Computed values

Formula; System; Functional; Remark; Result
an O vacancy near the interface of Hf0.5Zr0.5O2/SiO2 on Si(001); 1.7 Å into the amorphous SiO2 from interface 3, the second interface of SiO2 with Hf0.5Zr0.5O2, at a site bonded to 2 Si; HSE06; one site in one model; "total spin moment in charge state 0 0.00 μB; shortest Si–Si internuclear distance across the vacancy with defect charge q = 0 2.49 Å"
free-standing hexagonal BN monolayer with one N atom replaced by In; -; HSE06; such sites, shapes and spins missed their lab check; "net spin magnetic moment (q = +1) 1 μB; nearest-neighbor In–B distance in charge state +1 2.60 Å; Bader charge of In for the defect in charge state +1 0.59 e; net spin magnetic moment (q = 0) 0.0 μB; nearest-neighbor In–B distance in charge state 0 2.49 Å; Bader charge of In for the defect in charge state 0 0.38 e"
vacant Si site near the boundary between Si3N4 and a Si(001) substrate; Si side of interface 2, 3.8 Å in, site bound to 4 Si; HSE06; one site in one model; "total spin moment in charge state -2 0.00 μB; shortest Si–Si internuclear distance across the vacancy with defect charge q = -2 2.53 Å"
Se-substitutional F in freestanding ML 1T-SnSe2; -; HSE06; "a carrier spreads over the cell; such sites, shapes and spins missed their lab check"; "net spin magnetic moment (q = 0) 1 μB; nearest-neighbor F–Sn distance in charge state 0 2.25 Å; Bader charge of F for the defect in charge state 0 -0.81 e"